How well do first-principles methods describe quartz-type BPO4 (P3121)?

Density
- calculated, DFT (r2SCAN): 3.06 g/cm³
- calculated, DFT-PBE: 2.927 g/cm³
- calculated, derived from the RPA on the volume (on r²SCAN's orbitals): 3.106 g/cm³
- calculated, DFT (LDA): 3.127 g/cm³
- calculated, r²SCAN0: 3.1 g/cm³
- calculated, r²SCAN+rVV10: 3.11 g/cm³
- calculated, DFT-PBEsol: 3.022 g/cm³
- calculated, hybrid DFT (HSE06): 3.01 g/cm³
- expt.: 3.069 g/cm³ (high-pressure trigonal, quartz form, X-ray density)
- expt.: 3.05 g/cm³ (quartz type, sink-float)